First-principles data

r2SCAN+SOC run on YB6 (space group Pm-3m), (110) surface, 8.6 Å film finished: electronic DOS in a window of about ±0.2 eV centered on the Fermi energy = 0.267 states/eV per atom
r2SCAN run on NbPtCu (space group P-6m2, hexagonal), (11-20) face, 4.3 Å thick layer finished: electronic DOS in a window of about ±0.2 eV centered on the Fermi energy = 0.937 states/eV per atom
r2SCAN run on CaMgGa2Al (space group I-4m2, tetragonal), (100) face, 10.6 Å thick layer finished: electronic DOS in a window of about ±0.2 eV centered on the Fermi energy = 0.353 states/eV per atom
r2SCAN run on La2Pd6Al, slab cut parallel to the (10-10) plane, film thickness ~10 Å, plane indexed on the ordered lattice finished: electronic DOS in a window of about ±0.2 eV centered on the Fermi energy = 0.424 states/eV per atom